{"formula": "clean Co(0001)", "case": "ordered monolayer of the alkyne C6H10 (R-C≡CH → RCC* + ½ H2, R = butyl), surface density 4.76 molecules per nm², 1 in each cell", "xc": "r²SCAN+rVV10 on rev-vdW-DF2 geometries", "remark": "not checked against measurements", "average reaction energy per adsorbate (uncoated surface and gas as reference, negative = favourable) [eV]": -2.24, "work function of the bare surface [eV]": 5.10}
{"formula": "clean Cu(111)", "case": "ordered monolayer of the carboxylic acid C7H5F9O2 (R-COOH → RCOO* + ½ H2, R = 1H,1H,2H,2H-perfluorohexyl), surface density 3.04 molecules per nm², 1 in each cell", "xc": "r²SCAN+rVV10 on rev-vdW-DF2 geometries", "remark": "not checked against measurements", "average reaction energy per adsorbate (uncoated surface and gas as reference, negative = favourable) [eV]": -1.32, "work function of the bare surface [eV]": 4.94}
{"formula": "H:Si(100)-(2×1) with one Si–H bond per dimer atom", "case": "ordered monolayer of the alkene C13H26 (Si-H* + R-CH=CH2 → Si-CH2CH2R*, R = undecyl), surface density 3.38 molecules per nm², 2 in each cell", "xc": "r²SCAN+rVV10 on rev-vdW-DF2 geometries", "remark": "not checked against measurements", "average reaction energy per adsorbate (uncoated surface and gas as reference, negative = favourable) [eV]": -2.38}
{"formula": "clean W(110)", "case": "ordered monolayer of the alkyne C14H26 (R-C≡CH → RCC* + ½ H2, R = dodecyl), surface density 4.72 molecules per nm², 1 in each cell", "xc": "BEEF-vdW on rev-vdW-DF2 geometries", "remark": "not checked against measurements", "average reaction energy per adsorbate (uncoated surface and gas as reference, negative = favourable) [eV]": -4.01, "work function of the bare surface [eV]": 5.07}
{"formula": "β-Si3N4(0001) substrate with 6.0 OH sites/nm² and 6.0 NH sites/nm²", "case": "ordered monolayer of the silanetriol C4H12O3Si (O-H* + R-Si(OH)3 → O-Si(OH)2R* + H2O, R = butyl), surface density 4 molecules per nm², 2 in each cell", "xc": "r²SCAN+rVV10 on rev-vdW-DF2 geometries", "remark": "not checked against measurements; the silanes aren't cross-linked", "average reaction energy per adsorbate (uncoated surface and gas as reference, negative = favourable) [eV]": -0.81}
{"formula": "clean Au(111)", "case": "ordered monolayer of the thiol C8H18S (R-SH → RS* + ½ H2, R = octyl), surface density 5.49 molecules per nm², 2 in each cell", "xc": "optB88-vdW on rev-vdW-DF2 geometries", "remark": "not checked against measurements; without the metal adatoms that real thiolates bind; without the herringbone reconstruction", "average reaction energy per adsorbate (uncoated surface and gas as reference, negative = favourable) [eV]": -1.25}
{"formula": "α-quartz SiO2(0001) with 9.7 geminal silanols per nm²", "case": "ordered monolayer of the aminosilane C15H35NSi (O-H* + R-SiMe2(NMe2) → O-SiMe2R* + HNMe2, R = undecyl), 2.44 molecules per nm², 2 per cell", "xc": "optB88-vdW on rev-vdW-DF2 geometries", "remark": "not checked against measurements", "average reaction energy per adsorbate (uncoated surface and gas as reference, negative = favourable) [eV]": -1.60}
{"formula": "clean Ag(111)", "case": "ordered monolayer of the thiol C12H10S (R-SH → RS* + ½ H2, R = biphenyl-4-yl), surface density 4.63 molecules per nm², 2 in each cell", "xc": "rev-vdW-DF2", "remark": "not checked against measurements; without the metal adatoms that real thiolates bind", "average reaction energy per adsorbate (uncoated surface and gas as reference, negative = favourable) [eV]": -1.33, "reaction energy per unit area relative to the uncoated surface and gas-phase molecules (negative = favorable) [eV/nm²]": -6.2}
{"formula": "clean Ru(0001)", "case": "ordered monolayer of the amine C6H7N (R-NH2 → RNH2*, R = phenyl), surface density 4.54 molecules per nm², 2 in each cell", "xc": "rev-vdW-DF2", "remark": "not checked against measurements; not every molecule is bonded to the surface", "average reaction energy per adsorbate (uncoated surface and gas as reference, negative = favourable) [eV]": -1.04, "reaction energy per unit area relative to the uncoated surface and gas-phase molecules (negative = favorable) [eV/nm²]": -4.7}
{"formula": "bare monoclinic WO3(001)", "case": "ordered monolayer of the sulfonic acid C8H18O3S (R-SO3H → RSO3* + H*, R = octyl, H* on a surface anion), 3.69 molecules per nm², 2 per cell", "xc": "r²SCAN+rVV10 on rev-vdW-DF2 geometries", "remark": "not checked against measurements", "average reaction energy per adsorbate (uncoated surface and gas as reference, negative = favourable) [eV]": -1.96}
{"formula": "adsorbate-free α-Al2O3(0001)", "case": "ordered monolayer of the phosphonic acid C8H19O3P (R-PO(OH)2 → RPO3H* + H*, R = octyl, H* on a surface anion), surface density 2.56 molecules per nm², 1 in each cell", "xc": "r²SCAN+rVV10 on rev-vdW-DF2 geometries", "remark": "not checked against measurements; protons moved, so the layer isn't quite the equation's product; includes a rearrangement of the surface", "average reaction energy per adsorbate (uncoated surface and gas as reference, negative = favourable) [eV]": -5.12}
{"formula": "clean Pt(111)", "case": "ordered monolayer of the thiol C8H18S (R-SH → RS* + ½ H2, R = octyl), surface density 3.75 molecules per nm², 1 in each cell", "xc": "BEEF-vdW on rev-vdW-DF2 geometries", "remark": "not checked against measurements", "average reaction energy per adsorbate (uncoated surface and gas as reference, negative = favourable) [eV]": -1.62, "work function of the bare surface [eV]": 5.91}
{"formula": "bare anatase TiO2(101)", "case": "ordered monolayer of the carboxylic acid C13H26O2 (R-COOH → RCOO* + H*, R = dodecyl, H* on a surface anion), 5.17 molecules per nm², 2 per cell", "xc": "r²SCAN+rVV10 on rev-vdW-DF2 geometries", "remark": "not checked against measurements", "average reaction energy per adsorbate (uncoated surface and gas as reference, negative = favourable) [eV]": -2.24}
{"formula": "H:Ge(100)-(2×1) with one Ge–H bond per dimer atom", "case": "ordered monolayer of the alkyne C10H18 (Ge-H* + R-C≡CH → Ge-CH=CHR*, R = octyl), surface density 3.13 molecules per nm², 1 in each cell", "xc": "optB88-vdW on rev-vdW-DF2 geometries", "remark": "not checked against measurements", "average reaction energy per adsorbate (uncoated surface and gas as reference, negative = favourable) [eV]": -2.76}
{"formula": "pristine TiN(100)", "case": "ordered monolayer of the amine C6H7N (R-NH2 → RNH2*, R = phenyl), surface density 3.74 molecules per nm², 1 in each cell", "xc": "optB88-vdW on rev-vdW-DF2 geometries", "remark": "not checked against measurements", "average reaction energy per adsorbate (uncoated surface and gas as reference, negative = favourable) [eV]": -1.29}
{"formula": "bare monoclinic HfO2(-111)", "case": "ordered monolayer of the carboxylic acid C13H26O2 (R-COOH → RCOO* + H*, R = dodecyl, H* on a surface anion), 2.29 molecules per nm², 1 per cell", "xc": "BEEF-vdW on rev-vdW-DF2 geometries", "remark": "not checked against measurements", "average reaction energy per adsorbate (uncoated surface and gas as reference, negative = favourable) [eV]": -2.85}
{"formula": "bare Ir(111)", "case": "ordered monolayer of the thiol C12H26S (R-SH → RS* + ½ H2, R = dodecyl), 4.49 molecules per nm², 2 per cell", "xc": "optB88-vdW on rev-vdW-DF2 geometries", "remark": "not checked against measurements; a thicker slab probably binds a little more strongly", "average reaction energy per adsorbate (uncoated surface and gas as reference, negative = favourable) [eV]": -3.02}
{"formula": "bare rutile SnO2(110)", "case": "ordered monolayer of the thiol C12H26S (R-SH → RS* + H*, R = dodecyl, H* on a surface anion), surface density 3.11 molecules per nm², 2 in each cell", "xc": "r²SCAN+rVV10 on rev-vdW-DF2 geometries", "remark": "not checked against measurements; sensitive to the slab's thickness", "average reaction energy per adsorbate (uncoated surface and gas as reference, negative = favourable) [eV]": -2.95}
{"formula": "pristine AlN(10-10)", "case": "ordered monolayer of the thiol C12H26S (R-SH → RS* + H*, R = dodecyl, H* on a surface anion), surface density 2.59 molecules per nm², 2 in each cell", "xc": "rev-vdW-DF2", "remark": "not checked against measurements", "average reaction energy per adsorbate (uncoated surface and gas as reference, negative = favourable) [eV]": -3.94, "reaction energy per unit area relative to the uncoated surface and gas-phase molecules (negative = favorable) [eV/nm²]": -10.2}
{"formula": "bare Mo(110)", "case": "ordered monolayer of the thiol C18H38S (R-SH → RS* + ½ H2, R = octadecyl), 4.77 molecules per nm², 1 per cell", "xc": "BEEF-vdW on rev-vdW-DF2 geometries", "remark": "not checked against measurements", "average reaction energy per adsorbate (uncoated surface and gas as reference, negative = favourable) [eV]": -3.30, "work function of the bare surface [eV]": 4.79}
{"formula": "pristine Cu2O(111)", "case": "ordered monolayer of the thiol C12H26S (R-SH → RS* + H*, R = dodecyl, H* on a surface anion), surface density 4.84 molecules per nm², 3 in each cell", "xc": "optB88-vdW on rev-vdW-DF2 geometries", "remark": "not checked against measurements; a non-stoichiometric surface may be more stable; the molecules pull a cation off the surface, and may etch it", "average reaction energy per adsorbate (uncoated surface and gas as reference, negative = favourable) [eV]": -3.01}
{"formula": "bare (-111)-oriented monoclinic ZrO2 surface", "case": "ordered monolayer of the amine C18H39N (R-NH2 → RNH2*, R = octadecyl), surface density 2.25 molecules per nm², 1 in each cell", "xc": "optB88-vdW on rev-vdW-DF2 geometries", "remark": "not checked against measurements", "average reaction energy per adsorbate (uncoated surface and gas as reference, negative = favourable) [eV]": -3.45}
{"formula": "bare Ta(110)", "case": "ordered monolayer of the phosphonic acid C12H27O3P (R-PO(OH)2 → RPO3H* + ½ H2, R = dodecyl), 5.21 molecules per nm², 2 per cell", "xc": "optB88-vdW on rev-vdW-DF2 geometries", "remark": "not checked against measurements", "average reaction energy per adsorbate (uncoated surface and gas as reference, negative = favourable) [eV]": -4.36}